reaction TiF4(g) + 7/2 SiCl4(g) + 15/2 H2(g) → TiSi2(s) + SiHF3(g) + 1/2 SiF2(g) + 14 HCl(g) by rev-vdW-DF2 (remark: this method missed its lab check, putting depositions too far uphill) → electronic reaction energy 10.21 eV, reaction free energy with each gas at 1 bar (200 °C) 7.39 eV, reaction free energy with each gas at 1 bar (300 °C) 6.79 eV, reaction free energy with each gas at 1 bar (400 °C) 6.19 eV
rearranged form of fluorinated wurtzite ZnO(10-10), with F, recoil ejection of Zn from the surface, kick along the outward normal to the Zn atom, which has 4 Zn-F and 1 Zn-O bonds to the surface and lies 1.34 Å below the highest atom, 1.34 nm² cell at 0 K, one trajectory after a recoil of 4.854 eV, the departing fragment being the kicked atoms with any ligands that hung on them, less any that have broken away by r2SCAN molecular dynamics (remark: may be off, as the trajectory didn't conserve energy well) → greatest force pulling the departing fragment back 3.63 eV/Å, rise of the departing fragment at the greatest force 0.46 Å
reaction TaI₅* → TaI₄* + I* on Al-terminated Al₃Ta(110) precovered with 7.2 CH₃ per nm², slab area 1.4 × 10⁻¹⁴ cm² per cell by harmonic transition-state theory on RPBE//rev-vdW-DF2 (remark: the layer has a lower arrangement that the search missed; the layer rearranges into a higher form than its reference, and a lower one may exist; any barrier to entering the layer is left out; only an estimate, as no saddle converged; may be too fast, as any rise to the separated fragments isn't counted) → log10 of the reaction probability per collision from the gas (300 °C, if the layer doesn't block it) -14.5
c-BN, vacancy–sulfur complex (V_B–S_N), charge -2, atom: B with 3 N at 1.55 to 1.56 Å and 1 S at 1.79 Å, 1.8 Å from the defect by HSE06 ΔSCF on r2SCAN geometries (remark: such values missed their lab check, which had only other elements) → core-level B 1s binding-energy shift (relative to the perfect crystal) -1.84 eV
NO adsorbed on α-cristobalite SiO2(101) with 4.9 Si-CH3 per nm², coverage 0.61 per nm², intact by ωB97M-V//r2SCAN+rVV10 (remark: not checked against measurements; at best metastable, as a reacted form is lower in r2SCAN+rVV10) → adsorption energy (negative if bound) -0.15 eV
Ge(100)-(2×1), with one OH and one H on each dimer, and every OH on the same side of the row, surface Ge atom (bonded to O and 2 Ge, and to F of the adsorbate; 1.5 Å below the adsorbate-free surface's top heavy atom) beside reacted NF3 (split into F2N (on Ge) and F (on Ge)), coverage 0.78 per nm² by r2SCAN on r2SCAN+rVV10 geometries (remark: other products may be lower) → Bader charge of Ge (ground state) 1.25 e, Bader charge of Ge (with the core hole, counting its charge) 1.20 e
the reaction MoO(C6H6)* → MoO* + C6H6* on Mo(110) by harmonic transition-state theory on RPBE//rev-vdW-DF2 (remark: an adsorbate's ring lies on the surface, and has nearly left its metal; the saddle has no imaginary mode on a rigid slab) → log10 of the forward rate constant in s⁻¹ (200 °C) 6.6, log10 of the forward rate constant in s⁻¹ (300 °C) 7.7, log10 of the forward rate constant in s⁻¹ (400 °C) 8.4
Al3Sc (space group Pm-3m), L12 structure, in tension along [210], other stresses relaxed by r²SCAN → volume change (at 15% tensile strain) 8.3 %, volume change (at 17.5% tensile strain) 9.4 %, volume change (at 18.8% tensile strain) 9.9 %, volume change (at 20% tensile strain) 9.7 %
a-InGaZnO₄, In atom (neighbours O at 2.02, 2.07, 2.08 and 2.18 Å; nearest metal Ga at 2.98 Å; 1.85 Å from the defect) at an O vacancy with one H 4.1 Å away (charge 0; as H on metal; the missing O was bonded to 2 In, 1 Ga and 1 Zn; the metals nearest to the vacant site are In at 1.9 Å, In at 2.1 Å, Zn at 2.2 Å, Ga at 3.3 Å and Ga at 3.4 Å) by r²SCAN (remark: a learned potential made the glass; it may ionize in a larger cell; this form is never the stable one in HSE06) → net s spin on the atom (in its PAW sphere) 0.013 electrons, net p spin on the atom (in its PAW sphere) 0.016 electrons, net d spin on the atom (in its PAW sphere) 0.012 electrons
pristine (001) facet of m-HfO₂, C atom (bonded to 2 H, C and Al, and to Hf of the surface) of intact adsorbed AlEt3, θ = 0.95 nm⁻² by HSE06 ΔSCF on r2SCAN+rVV10 geometries (remark: not checked against measurements; the surface is metastable, as it has a lower form; at best metastable, as a reacted form is lower) → core-level C 1s binding-energy shift (relative to C bonded to 2 H, C and Al in gaseous AlEt3) 0.01 eV
elementary step SiHOC(CF₃)(CHC(CF₃)(O))* → SiH* + hfac* over Ir(100), hfac: hexafluoroacetylacetonate by harmonic transition-state theory on optB88-vdW//rev-vdW-DF2 (remark: the same calculation in rev-vdW-DF2 missed its lab check on barriers) → log10 of the forward rate constant in s⁻¹ (200 °C) 8.2, log10 of the forward rate constant in s⁻¹ (300 °C) 9.0, log10 of the forward rate constant in s⁻¹ (400 °C) 9.5, log10 of the backward rate constant in s⁻¹ (300 °C, per site at unit coverages) 3.8
a-Ga₂O₃, O atom (bonded to 2 Ga; to 3 Ga without the defect; 3.00 Å from the defect) at an O vacancy holding two H (charge +2; as one H on metal and a hydroxyl; the missing O was bonded to 3 Ga; nearest metals Ga at 1.8 Å, Ga at 1.9 Å, Ga at 2.3 Å, Ga at 3.0 Å and Ga at 3.7 Å) by r²SCAN (remark: not checked against measurements; a learned potential made the glass; without the cell's charged background, about 0.2 eV higher per unit of positive charge; with the core hole its sign may differ) → initial-state O 1s binding-energy shift (relative to its element's mean in the defect-free film) -0.01 eV, initial-state O 1s binding-energy shift (relative to the same atom without the defect) 0.07 eV